Ba$_{5}$Nb$_{4}$O$_{15}$ (space group P-3m1)
functional: DFT-r2SCAN
computed band gap E$_{g}$: 3.2 eV
experiment: band gap = 3.85 eV (layered perovskite)

Fm-3m Rh(111) deposited on P2$_{1}$/m Nb$_{2}$Se$_{3}$(10-1)
functional: r2SCAN+rVV10
interfacial work of separation: 1.82 J m⁻²
minimum interfacial distance: 2.38 Å
CPD: 0.390 eV

Ir(111) on ThO2(111) (fluorite structure)
functional: r2SCAN+rVV10
interface spacing: 2.23 Å

Fm-3m Ni(100) deposited on Pnma TiSi(210), coincidence cell 2
functional: r2SCAN+rVV10
interfacial work of separation: 4.50 J m⁻²
minimum interfacial distance: 2.18 Å
CPD: 0.568 eV

Fm-3m K$_{2}$SiF$_{6}$(110) deposited on F-43m TiCoSb(110)
functional: r2SCAN+rVV10
interfacial work of separation: 0.437 J m⁻²
minimum interfacial distance: 2.20 Å
interfacial dipole: -2.42 eV

P4$_{2}$/mnm CoF$_{2}$(100) deposited on I4/mmm Cs$_{2}$HgO$_{2}$(001)
functional: r2SCAN+rVV10 with HSE06 band edges
valence band offset (CoF$_{2}$ relative to Cs$_{2}$HgO$_{2}$): -2.56 eV
conduction band offset (CoF$_{2}$ relative to Cs$_{2}$HgO$_{2}$): -1.00 eV

F-43m BAs(110) deposited on R-3m AgInO$_{2}$(01-12)
functional: r2SCAN+rVV10 with HSE06 band edges
valence band offset (BAs relative to AgInO$_{2}$): 1.41 eV
conduction band offset (BAs relative to AgInO$_{2}$): 1.55 eV

F-43m AlAs(110) on P-4m2 HgCdTe2(100) [zincblende (110)]
functional: r2SCAN+rVV10 with HSE06 band edges
valence band offset (AlAs relative to HgCdTe$_{2}$): -0.345 eV
conduction band offset (AlAs relative to HgCdTe$_{2}$): 1.20 eV

C2/m MgMoO4(110) on I-42d MgSiAs2(110)
functional: r2SCAN+rVV10
interfacial work of separation: 0.565 J m⁻²
minimum interfacial distance: 1.79 Å
interfacial dipole: -1.46 eV

K$_{0.5}$Ag$_{0.5}$Ta$_{0.5}$Nb$_{0.5}$O$_{3}$/Sr$_{0.5}$Ba$_{0.5}$TiO$_{3}$ heterojunction, (001) orientation, at the in-plane lattice constant of SrTiO$_{3}$
functional: a dielectric-dependent hybrid+SOC
valence band offset (K0.5Ag0.5Ta0.5Nb0.5O3 relative to Sr0.5Ba0.5TiO3): 0.144 eV
computed band gap E$_{g}$ of K$_{0.5}$Ag$_{0.5}$Ta$_{0.5}$Nb$_{0.5}$O$_{3}$: 3.00 eV
computed band gap E$_{g}$ of Sr0.5Ba0.5TiO3: 3.30 eV

Pnma Co$_{2}$Si(001) deposited on R-3 CaPtF$_{6}$(11-20)
functional: r2SCAN+rVV10
minimum interfacial distance: 1.63 Å
interfacial dipole: -1.17 eV

P6/mmm SrPd$_{5}$(10-10) deposited on P4mm BaTiO$_{3}$(110)
functional: r2SCAN+rVV10 with HSE06 band edges
remark: this method failed a lab check: a barrier's change between two metals on one substrate
electron injection barrier: 0.0274 eV
hole injection barrier: 3.26 eV